DFT results

Crystal, Space group, Theory, Result
Yb2Ni7, R-3m, the free ion's multiplets, effective paramagnetic moment μ_eff of the isolated f-electron ion at room temperature 4.5 Bohr magnetons
cubic Cs2AgLaF6, Fm-3m, r2SCAN, computed E_g^dir 3.89 eV